ZrNiSn (Pnma), (101) surface by r2SCAN → surface energy 1.33 J/m2
MoNb15Ni8O48 (#1) by r2SCAN+U (remark: the magnetic order is undecided) → largest atomic moment 1.70 μB, magnetisation 0.10 T, lead of parallel spins over the best other order -3 meV per magnetic atom
B3TiW (#63) by r2SCAN → volume 9.2 Å³/atom
TiIr2Zn (Fm-3m), interstitial H by r2SCAN → binding energy of one added H atom -1.00 eV, volume that one added H atom takes up 4.3 Å³, change of the cell's net moment with one H atom added 0.00 μB
ordered CsTe0.5Se1.5 (#198) by r2SCAN+rVV10 → formation energy -0.87 eV/atom
Sr7Nb2O12 (R-3), (10-14) surface by r2SCAN (remark: on (10−14), nearest to O and Sr) → barrier to splitting adsorbed H2 in r2SCAN 0.03 eV, transition-state energy for splitting H2 in r2SCAN -0.16 eV
Li3NiFeSc3O8 (R-3m) by r2SCAN+U → computed band gap 2.24 eV
(312) AlNiPt2 surface (#139) by r2SCAN+rVV10 → surface energy 2.48 J/m2